DFT results

compound	space group	system	method	result
MgZn2SSe2	I-4m2	+3% biaxial strain in the (100) plane, other dimensions held	HSE06	calculated smallest direct gap 2.678 eV
beryllium zinc telluride (BeZnTe2)	P3m1, trigonal	-	WC	electron effective mass 0.35 electron masses